Simulation summary

At the rSCAN level, TiO (titanium monoxide) (space group P6̄2m) (-2.4% biaxial strain in the (10-10) plane) shows a density of states N(E) averaged over approximately E_F ± 0.2 eV of 0.112 states/eV per atom.
According to LAK, Re₅Ga (space group Cmmm) (+3% biaxial strain in the (100) plane, other dimensions held) has a density of states N(E) averaged over approximately E_F ± 0.2 eV of 0.886 states/eV per atom.
At the DFT-LDA level, NbWS₄ (space group C2/m) shows a density of states N(E) averaged over approximately E_F ± 0.2 eV of 0.475 states/eV per atom.
According to DFT (PBEsol), Sc₄Au₃In (space group R3̄m) (-2% biaxial strain in the (10-10) plane) has a density of states N(E) averaged over approximately E_F ± 0.2 eV of 0.825 states/eV per atom, an energy relative to the unstrained structure of 7.991 meV atom⁻¹ and a mean in-plane normal stress in the tension-positive convention of -3.200 GPa.
According to HSE06 hybrid DFT, Co₂InGe₂ (space group P3̄m1) has a density of states N(E) averaged over approximately E_F ± 0.2 eV of 0.243 states/eV per atom.
According to DFT (PBEsol), beta-niobium monohydride has a density of states N(E) averaged over approximately E_F ± 0.2 eV of 0.280 states/eV per atom, a Fermi-surface average of v_F of 6.350 10⁵ m/s, a Drude plasma energy ħω_p averaged over directions of 5.843 eV and a ρ_0λ averaged over transport directions of 10.72 10⁻¹⁶ Ω m².
At the DFT (PBEsol) level, ordered W₀.₅Mo₁.₅Ta (space group Cmm2) shows a density of states N(E) averaged over approximately E_F ± 0.2 eV of 0.549 states/eV per atom, a VRH shear modulus G of 103.5 GPa, an E_Hill of 274.3 GPa, a Drude plasma energy ħω_p averaged over directions of 6.809 eV, a ρ_0λ averaged over transport directions of 8.435 10⁻¹⁶ Ω m² and a Poisson's ratio ν_H in the Hill approximation of 0.325.
According to DFT-LDA, TaRh (space group P4/mmm) has a density of states N(E) averaged over approximately E_F ± 0.2 eV of 0.715 states/eV per atom and a Fermi-surface average of v_F of 6.544 10⁵ m/s.